First-principles data

* amorphous SiO2 with a surface OH concentration of 4.1 per nm², reaction O-Si(nPr)Cl2* + H2O → O-Si(nPr)Cl(OH)* + HCl (co-reactant's ligand exchange; following O-H* + Si(nPr)Cl3 → O-Si(nPr)Cl2* + HCl; the grafted Si is bonded to one O of the surface), 1.45 nm² surface cell: transition-state theory on ωB97M-V//r2SCAN+rVV10 with a CCSD(T) cluster correction (remark: r2SCAN+rVV10 missed its lab check on barriers; a lower path may exist; one patch of a glass that a learned potential made) log10 of the reaction rate per free site in s⁻¹ from the gas at 1 Torr and 100 °C -5.3, log10 of the reaction rate per free site in s⁻¹ from the gas at 1 Torr and 200 °C -3.9, log10 of the reaction rate per free site in s⁻¹ from the gas at 1 Torr and 300 °C -3.0, log10 of the reaction rate per free site in s⁻¹ from the gas at 1 Torr and 400 °C -2.4, log10 k_ads→TS (k in s⁻¹) at 100 °C -0.5, log10 k_ads→TS (k in s⁻¹) at 200 °C 2.0
* beta-silicon nitride, Ti-on-Si substitution, charge -2, spin 1, about Cs symmetry, nucleus: Ti with 5 N at 1.96 to 2.67 Å, part of the defect and with the most spin: r2SCAN on HSE06 geometries (remark: transition-metal guests' couplings missed their lab check; the orbital term is left out, and may be large; in a test radical the isotropic part was over 25% off the all-electron value) ⁴⁷Ti anisotropic hyperfine coupling b (A∥ = a + 2b) 3.50 MHz
* bare Ir(111), surface Ir atom (bonded to H and 9 Ir, and to B of the adsorbate; 0.1 Å above the adsorbate-free surface's top heavy atom; one of 3 alike) beside intact adsorbed BH3, coverage 0.98 per nm²: r2SCAN+rVV10 (remark: at best metastable, as a reacted form is lower) internuclear distance of the iridium-hydrogen bond 1.80 Å, shortest Ir–Ir bond length 2.68 Å, longest Ir–Ir bond 2.81 Å, length of the Ir-B bond to the adsorbed species 2.12 Å
* amorphous Al2O3 with 14.4 HF nm⁻² adsorbed on the clean surface, reaction HF(g) → HF(surface, split or whole), 1.11 nm² surface cell: rev-vdW-DF2//r2SCAN+rVV10 (remark: not checked against measurements; a rebuilt layer, which a real surface needn't reach; one patch of a glass that a learned potential made; the slab may be too thin) mean ΔE_rxn from zero up to this coverage -1.33 eV, average reaction energy from 9.9 per nm² to this coverage -1.08 eV
* the gas-phase dissociation SiF2Cl2⁺ → SiFCl2⁺ + F: ωB97M-V//ωB97X-D3(BJ) (remark: not checked against measurements) energy of dissociation at 0 K 2.89 eV
* diamond cubic Si in Fd-3m, Sn on Si's site next to interstitial F, charge -1, C3v symmetry: RPBE at r2SCAN's lattice bond length r(F–Si) at the defect centre (64-site cell, one-point Brillouin-zone sampling) 1.864 Å
* a single Au adatom on bare monoclinic HfO2(-111), unreacted with the surface: rev-vdW-DF2 (remark: the same calculation in r2SCAN+rVV10 missed its lab check) −E_ads, relative to the free atom (positive for stable adsorption) 1.14 eV
* AlCp adsorbed on Al-terminated Al3Ta(110): r2SCAN+rVV10//rev-vdW-DF2 (remark: the same calculation in rev-vdW-DF2 missed its lab check) formation energy (against AlCp(g)) -1.66 eV, formation energy (reference species: Al(s), CH4(g), H2(g)) 6.08 eV
* Si-N cleavage reaction in the SiN_x wet etch by aqueous H2SO4 (model cluster Si(NH2)3-NH2), 3 additional explicit water molecules, 1 M preassociated etchant, alternative associative pathway, not the lowest path found: LC-ωPBE-D3(BJ)/SMD//B3LYP-D4 (remark: this method missed its lab check; ωB97M-V's Si-N barriers are far below those from measured etch rates) ΔG‡(25 °C, largest rise from reactants or any earlier minimum) 38.1 kJ/mol
* an adatom of Bi on free-standing monolayer 1T-ZrSe2: HSE preferred charge state when the Fermi level lies at the middle of the band gap 1 e, highest stable charge state 2 e, stable charge state, min. 0.00 e
* unsupported 6-cation-layer Hf0.5Zr0.5O2 (100) slab cleaved from the monoclinic P21/c phase, Hf planes alternating with Zr planes, H2O coverage: 4 per 27 Å² cell on each face: r2SCAN+rVV10 (remark: not checked against measurements; some molecules are loosely bound and turn easily; sensitive to the arrangement of H) effective coordination number in cation layer 1, counted from the surface with the higher vacuum level 6.8, effective coordination number in cation layer 2, counted from the surface with the higher vacuum level 6.8, effective coordination number in cation layer 3, counted from the surface with the higher vacuum level 6.7, effective coordination number in cation layer 4, counted from the surface with the higher vacuum level 6.8, effective coordination number in cation layer 5, counted from the surface with the higher vacuum level 6.8, effective coordination number in cation layer 6, counted from the surface with the higher vacuum level 6.8
* I atom elimination from InI3 upon gas-phase electron capture to leave the InI2⁻ anion: CCSD(T)//ωB97X-D3(BJ) (remark: not checked against measurements) reaction threshold energy from thermochemistry at 0 K -0.79 eV
* gaseous B(O)H, name: hydridooxoboron: ωB97X-D3(BJ) B–O separation 1.200 Å, B–H separation 1.173 Å, hydrogen–boron–oxygen angle 180 °
* a-In–Ga–Zn–O with cation ratio In:Ga:Zn = 3:1:2, O atom (bonded to 1 In and 2 Ga; 2.21 Å from the defect) at interstitial H (charge -1; as a hydroxyl; nearest metals In at 2.6 Å, In at 2.6 Å, Ga at 2.7 Å, Zn at 2.8 Å and In at 3.1 Å): r²SCAN (remark: not checked against measurements; a learned potential made the glass; it may ionize in a larger cell; metals trap two of the electrons, and in HSE06 such forms are almost never as stable as charge +1; without the cell's charged background, about 0.2 eV higher per unit of positive charge; with the core hole its sign may differ) initial-state chemical shift of the O 1s binding energy from its mean in the defect-free film 0.30 eV, defect-induced initial-state shift in the O 1s binding energy of the same atom -0.17 eV
* heavily doped InGaZnO4 (R3m) in which 1.4×10²¹ tungsten atoms per cm³ replace 11.1% of the zinc atoms, crystal with separate Ga and Zn layers, neutral dopants in a periodic supercell, undoped r2SCAN lattice parameters, C_s site symmetry, without SOC: HSE06 on r2SCAN geometries (remark: not checked against measurements) computed mean energy of the majority-spin in-gap impurity band above the valence band maximum 2.63 eV, computed energy of the in-gap impurity band bottom in the majority-spin channel with respect to the valence band edge 2.60 eV, computed in-gap impurity band (IB) upper edge for majority spin (VBM = 0) 2.66 eV, occupation of the spin-up (majority) impurity band in the bandgap 100 %, weight of the majority-spin in-gap impurity states on the W site 71 %, weight of the majority-spin in-gap impurity band on the neighbors of W 17 %
* Al (aluminum) in Fm-3m, decohesion between adjacent (210) planes, split where the atomic layer spacing is 0.89 Å: r2SCAN+rVV10 on r2SCAN geometries (remark: not checked against measurements) relaxed cleavage energy (sum over both faces, 1×1 cell) 2.68 J/m2, unrelaxed work of separation (both surfaces combined) 2.75 J/m2, ideal cleavage strength (rigid separation, estimated at the opening where the r2SCAN stress peaks) 15.0 GPa
* gaseous AlCl2(NEtMe): PBE0-D3(BJ) molecular dipole moment 2.38 D, energy of the highest occupied molecular orbital -6.84 eV, computed ε_LUMO − ε_HOMO 6.00 eV, zero-point correction 300.5 kJ/mol, standard molar entropy at 298 K 417 J/(mol K), harmonic IR peak position of the most intense band 610 cm⁻¹
* HF* dissociation to F* and H* on the Si-terminated NbSi2(10-12) surface: harmonic transition-state theory on optB88-vdW//rev-vdW-DF2 (remark: the same calculation in rev-vdW-DF2 missed its lab check on barriers) log10 of the forward rate constant in s⁻¹ at 200 °C 11.2, log10 of the forward rate constant in s⁻¹ at 300 °C 11.2, log10 of the forward rate constant in s⁻¹ at 400 °C 11.2, log10 of the site-normalized backward rate constant in s⁻¹ at unit coverages, 300 °C -0.8, log10 of the reaction probability per gas-surface collision at 300 °C -0.9
* the gas-phase dissociative ionization e⁻ + CHF2Cl → CHFCl⁺ + F + 2 e⁻: ωB97M-V//ωB97X-D3(BJ) reaction threshold energy from thermochemistry at 0 K 13.40 eV
* aqueous cleavage of the Si-N bond of Si(SiH3)(NH2)2-NHSiH3 (a cluster model of silicon-rich nitride) by water (helped by H3PO4), explicit solvation by 3 further H2O, 1 mol dm⁻³ etchant, by an associative mechanism: PBE0-D3(BJ)/SMD//B3LYP-D4 (remark: this method missed its lab check; the change with temperature is unreliable; probably overstates the barrier, as another protonated group would leave first; ωB97M-V's Si-N barriers are far below those from measured etch rates) log10 of the Eyring rate constant per bond (s⁻¹) at 80 °C and 1 M etchant 5.3, log10 of the Eyring rate constant per bond (s⁻¹) at 160 °C and 1 M etchant 6.4
* O-terminated TiN(111) with 1 ML O on the sites of the next N layer and H on 1/3 of the O atoms, reaction Mo(cht)(CO)3 → Mo(cht)(CO)2* + CO (Mo(cht)(CO)3 = tricarbonyl(cycloheptatriene)molybdenum), 0.93 nm² supercell: r2SCAN+rVV10 (remark: not checked against measurements) reaction energy from the separated reactants to the adsorbed products 0.30 eV, overall reaction energy, separated reactants to separated products 0.62 eV, ΔE_des (gaseous product) 0.32 eV
* a-In–Ga–Zn–O with cation ratio In:Ga:Zn = 2:1:1, In atom (bonded to 5 O; 3.49 Å from the defect) at interstitial H (charge +1; as a hydroxyl; nearest metals In at 2.7 Å, In at 2.7 Å, In at 2.8 Å, In at 3.2 Å and Ga at 3.4 Å): r²SCAN (remark: such values missed their lab check, which had only other elements; a learned potential made the glass) ¹¹⁵In C_Q -69 MHz, electric field gradient asymmetry parameter 0.46
* gas-phase dissociative ionization e⁻ + SiCl2(SMe2) → SiCl2 + Me2S⁺ + 2 e⁻: ωB97M-V//ωB97X-D3(BJ) (remark: not checked against measurements) reaction threshold energy from thermochemistry at 0 K 9.28 eV
* amorphous InGaZnO4 of low density (5.53 g/cm³), In atom (bonded to 6 O; 2.79 Å from the defect) at an O vacancy holding one H (charge -1; as H on metal; the missing O was bonded to 2 In, 1 Ga and 1 Zn; nearest metals Zn at 1.9 Å, Ga at 2.0 Å, In at 2.6 Å, In at 2.8 Å and Ga at 3.2 Å): HSE06 on r2SCAN geometries (remark: such values missed their lab check, which had only other elements; a learned potential made the glass; metals trap two of the electrons, and in HSE06 such forms are almost never as stable as charge +1) ¹¹⁵In C_Q 227 MHz